{"compound": "C4H8Cl2NpO3", "space_group": "C2/c, #15", "method": "r²SCAN+rVV10", "formation energy [eV atom⁻¹]": -0.89}
{"compound": "SrCa2LaS4", "space_group": "P2/m, #10", "method": "r2SCAN", "bulk modulus K [GPa]": 64}
{"compound": "Mg17IrAl11", "space_group": "Cm, #8", "method": "r2SCAN", "average QTAIM atomic volume of Mg [Å3]": 7.8, "average QTAIM atomic volume of Ir [Å3]": 51.6, "average QTAIM atomic volume of Al [Å3]": 33.9}
{"compound": "Bi2Ti2O7", "space_group": "Fd-3m", "method": "r2SCAN", "O 2p PDOS per atom integrated over occupied states": 5.0, "DOS-weighted average of E − E_VBM over occupied O 2p states [eV]": -2.31}
{"compound": "LaRhAs2", "space_group": "Cmcm, #63", "method": "r2SCAN", "ω_p [eV]": 3.97, "root mean square (RMS) electron velocity on the Fermi surface [×10⁵ m/s]": 6.38, "ρ·λ [×10⁻¹⁶ Ω m²]": 21.3, "smallest intraband plasma frequency [eV]": 2.27, "max. plasma freq. [eV]": 4.95, "ρ × λ (best axis) [×10⁻¹⁶ Ω m²]": 15.6}
{"compound": "Na3BrCl2", "space_group": "P-3m1, #164", "method": "r²SCAN with spin–orbit coupling", "spin-orbit-induced spin splitting in the valence band [meV]": 0.00, "VB spin-splitting coefficient α [eV Å]": 0.00, "conduction-band spin splitting Δ_c [meV]": 0.00, "spin-splitting coefficient α_CB [eV Å]": 0.00}
{"compound": "ScHf4C3N2", "space_group": "R-3m, #166", "method": "r2SCAN", "Sc 3d PDOS at E_F (states/eV/Sc atom)": 0.22, "Hf 5d PDOS at E_F (states/eV/Hf atom)": 0.16, "C 2p PDOS at E_F (states/eV/C atom)": 0.12, "N 2p PDOS at E_F (states/eV/N atom)": 0.049}
{"compound": "AgPt2S3", "space_group": "P-3m1, #164", "method": "r2SCAN", "rigidity modulus [GPa]": 24.2, "elastic modulus (E) [GPa]": 65.2, "ν": 0.35, "mass density [g/cm^3]": 8.78, "B [GPa]": 66.2, "universal anisotropy index (5G_V/G_R + K_V/K_R − 6)": 2.0}
{"compound": "V6MnFe", "space_group": "Pm-3, #200", "method": "r2SCAN", "magnetization [T]": 0.19, "DOS spin polarization at E_F [%]": -17}
{"compound": "CaV(AsO4)2", "space_group": "C2/m", "method": "r²SCAN+U", "linear pressure coefficient of E_g [meV/GPa]": -8.2, "calculated volumetric deformation potential of the energy gap [eV]": 0.50, "calculated change in the smallest direct energy gap per unit volumetric strain [eV]": -0.09, "normalized volume derivative of the magnetic moment, (V/M)(dM/dV)": 0.19, "B [GPa]": 60.7}
{"compound": "NaLiRuO3", "space_group": "C2/m", "method": "r2SCAN", "spacing between the uppermost valence band and the next one of like spin [eV]": 0.05}
{"compound": "Mn(OH)Br", "space_group": "C2/m", "method": "r²SCAN+U+rVV10", "bromine electric field gradient (V_zz) [×10²¹ V/m²]": -4.40, "Br-site field-gradient asymmetry parameter": 0.44, "Br quadrupolar coupling constant C_Q (absolute value) [MHz]": 32.8, "highest NQR transition frequency for Br [MHz]": 16.9}